Computed values

Calculations on InTlSe2 (space group I-4m2, #119) with HSEsol yield a formation energy per atom of -0.6 eV atom⁻¹.

With DFT (PBE), we obtain for Cr2KO4 (space group C2/m, #12) a net magnetic moment μ of 0.7 μB per atom.

With r2SCAN+rVV10, we obtain for Zn4TlAsSe4 (space group Imm2, #44) a formation energy per atom of -0.6 eV atom⁻¹.

Calculations on SrMnO4B (space group Pnma, #62) with r2SCAN+U+rVV10 yield a V/N of 11 A^3/atom.

Calculations on Na2OHBr (space group P2_1/m, #11) with DFT (PBE) yield a computed Eg^dir of 3.36 eV.

Calculations on HgNi2Y2 (space group Cmmm, #65) with DFT (r2SCAN) yield a volumetric mass density of 8.27 g/cm³, an energy relative to competing phases of -27 meV atom⁻¹, a cohesive energy of 4.09 eV atom⁻¹ and a N(EF) of 0.64 per eV per atom.

With DFT (r2SCAN), we obtain for Sc2Mn3Co (space group C2/m) a net magnetic moment μ of 0.4 μB per atom.

Calculations on Pt3NaO4 (space group Pm-3n, #223) with DFT (r2SCAN) yield a volumetric mass density of 12.05 g/cm³, an energy relative to competing phases of -26 meV atom⁻¹, a cohesive energy of 4.60 eV atom⁻¹ and a N(EF) of 0.13 per eV per atom.

With DFT (r2SCAN), we obtain for IrAl3 (space group P63/mmc) a formation energy per atom of -0.7 eV atom⁻¹.

With DFT (r2SCAN), we obtain for Y3CHSe2 (space group P6_3/mmc, #194) a formation energy per atom of -1.5 eV atom⁻¹.

With GW (G₀W₀@r2SCAN), we obtain for LaEr3S6 (space group P21/m) (remark: 4f levels left out) a computed bandgap energy of 2.3 eV.

Calculations on Eu2SF2 (space group P-3m1, #164) with DFT (r2SCAN) yield a V/N of 20 A^3/atom.

With DFT (r2SCAN), we obtain for VPuH9 (space group P-6m2, #187) a largest local moment of 4.01 μ_B and a spin polarization ratio at the Fermi energy (absolute value) of 100 %.

Calculations on Fe2LaSrO6 (space group Cm, #8) with r2SCAN+U yield a reaction energy for O2 evolution of 1.44 eV per molecule and a mass of O2 liberated in step 1 per unit mass of starting material of 1.8 %.

Calculations on Bi2Pd2Ni (space group P-6m2, #187) with DFT (r2SCAN) yield a shear modulus G of 24 GPa and a Young's modulus of elasticity of 67 GPa.

With r2SCAN+rVV10, we obtain for Ba3Zr2O9 (space group Cmc2_1, #36) a volumetric mass density of 5.78 g/cm³ and a cohesive energy of 6.17 eV atom⁻¹.

With r2SCAN+rVV10, we obtain for Cs2CuInCl6 (space group I4/mmm) a volumetric mass density of 4.16 g/cm³, an energy relative to competing phases of 23 meV atom⁻¹ and a cohesive energy of 3.33 eV atom⁻¹.

With DFT (r2SCAN), we obtain for GaAgB4S8 (space group P-4, #81) a volumetric mass density of 3.51 g/cm³, an energy relative to competing phases of 105 meV atom⁻¹ and a cohesive energy of 4.27 eV atom⁻¹.

With r2SCAN+rVV10, we obtain for Au4K3Te4 (space group P-6m2, #187) (spin-paired calculation) a formation energy per atom of -0.5 eV atom⁻¹.

Calculations on PbCdTi6 (space group Amm2, #38) with DFT (r2SCAN) yield a formation energy per atom of -0.1 eV atom⁻¹.

With DFT (r2SCAN), we obtain for RhErSi (space group Pnma, #62) a volumetric mass density of 9.44 g/cm³ and a N(EF) of 0.39 per eV per atom.

With r2SCAN+rVV10, quasi-harmonic to first order, we obtain for KOH·2H2O (space group P4mm) a direction-averaged linear expansion coefficient αL(300 K) computed with the r2SCAN functional of 45.5 10⁻⁶/K and a r2SCAN Grüneisen parameter γ at 300 K of 1.27.

Calculations on AlPt2Ca (space group R-3m, #166) with DFT (r2SCAN) yield a net magnetic moment μ of 0.0 μB per atom.

Calculations on Co4BaRa3O12 (space group P-6m2, #187) with r2SCAN+U yield a V/N of 14 A^3/atom.

Calculations on Ni8As (space group I4/mmm) with DFT (PBE) yield a computed bandgap energy of 0.0 eV.

Calculations on VFeMnO5 (space group C2/c, #15) with DFT (r2SCAN) yield a volumetric mass density of 4.08 g/cm³, an energy relative to competing phases of 52 meV atom⁻¹ and a cohesive energy of 5.49 eV atom⁻¹.

Calculations on CoFeMn (space group Pnma, #62) with DFT (r2SCAN) yield a volumetric mass density of 7.69 g/cm³, a cohesive energy of 4.27 eV atom⁻¹ and a N(EF) of 0.59 per eV per atom.

Calculations on Ir2Ba2Na2O9 (space group P-3m1, #164) with DFT (r2SCAN) yield a formation energy per atom of -1.7 eV atom⁻¹.

With r2SCAN+rVV10, we obtain for ordered Rb0.5Na0.5InTe2 (space group I422, #97) a volumetric elastic modulus of 22 GPa, a shear modulus G of 13 GPa and a Young's modulus of elasticity of 32 GPa.

With DFT (r2SCAN), we obtain for SnCu2Te3 (space group Imm2, #44) a formation energy per atom of -0.2 eV atom⁻¹. Experimentally, SnCu2Te3 (phase not stated) has a formation enthalpy of -118.7 kJ/mol (298 K, EMF).

With the learned potential PET-MAD, at its own relaxed structure and not DFT's, we obtain for Sn2ScF7 (space group Pnnm, #58) a volume after relaxation with a machine-learning potential only of 17.28 A^3/atom, a formation energy of the structure optimised solely with a machine-learnt potential of -3.068 eV atom⁻¹ and an E_hull (ML potential only, no DFT relaxation) of 83 meV atom⁻¹.

With DFT (r2SCAN), we obtain for Ca2SrGe2O7 (space group I4/mmm, #139) a bulk elastic modulus of 168 GPa.